When scandium orthotantalate (ScTaO₄) [Cmmm, no. 65] (in the AlTaO₄ lattice) is calculated with GGA-PBE, the hole effective mass m_h* harmonically averaged over directions is 1.896 m0.
We ran GGA-PBEsol on Co₃PdB₂ [Fmm2, no. 42] (-3% uniaxial strain parallel to [001]) and found that its maximum first-shell bond length around cobalt is 2.803 Å and its average Poisson strain is 1.197 %.
We ran EAM (force field) on Fe2CoNi5 [P4/mmm] (remark: without LO-TO splitting) and found that its ω_max(Γ) is 311 cm⁻¹.
We ran HSE on ordered Mg₀.₇₅Cd₀.₂₅O [Pm3̄m, no. 221] (-1% (110) biaxial strain) and found that its computed minimum vertical band gap is 4.791 eV.